First-principles data

formula	space group	case	theory	remark	result
Hf2Te	#63	-	r2SCAN	doubtful: it includes the strain energy of another functional's geometry	energy of formation -0.3 eV/atom
Cd4STe4Zn	#160	-	HISS	-	mean electron mass 0.15 m_e
BiN2F5	Immm	-	PBEsol0	-	theoretical smallest direct gap 5.377 eV
AuCl3	#14	+2% biaxial strain parallel to (001)	r2SCAN+D3(BJ)	-	theoretical band gap 1.4 eV